Calculated properties

[DFT (r2SCAN)] SrZnGe(101̄2) surface [P6₃/mmc]: workfunction = 3.5 eV